Calculated properties

Q: What does DFT-r2SCAN give for LiZnPO4 [I-4] (-1% uniaxial strain along [100])?
A: The static relative permittivity is 5.5.

Q: What does DFT-r2SCAN give for rhombohedral Br₆K₂LaRb [No. 146] (-1% biaxial strain parallel to (0001))?
A: The static relative permittivity is 5.2.

Task: estimate the GAM result for orthorhombic AuBr₃Rb₄ [No. 65].
Answer: static relative permittivity 5.3

In the lab, InSe (phase not stated) shows a static permittivity of 10.6.
Task: estimate the DFT-r2SCAN result for orthorhombic InSe [No. 58].
Answer: static relative permittivity 16.0

Task: estimate the DFT-PBEsol result for tetragonal CsNa₂NbO₄ [No. 121] (-1% biaxial strain parallel to (001)).
Answer: static relative permittivity 6.7

Q: What does DFT-PBEsol give for chalcopyrite MgP₂Sn (+3.6% uniaxial deformation along [110], cell otherwise fixed) (remark: doubtful)?
A: The static relative permittivity is 12.5.

Task: estimate the DFT-PBEsol result for tetragonal As₂CdRb₂Sr [No. 115] (remark: doubtful).
Answer: static relative permittivity 16.1

Experimentally, unstrained CdS (wurtzite, zincblende) has a static permittivity of 8.9 (300 K).
Q: What does DFT-PBEsol give for tetragonal CdS [No. 136] (-3.6% uniaxial deformation along [110], cell otherwise fixed) (remark: doubtful)?
A: The static relative permittivity is 8.8.